DFT results

Calculations on NaMgFeF₆ (space group Imma, no. 74) with r2SCAN+U yield a maximum local magnetic moment of 4.08 μ_B, a μ_0M_s of 0.00 T and an energy change from FM to the most stable non-FM ordering of -39 meV per magnetic atom.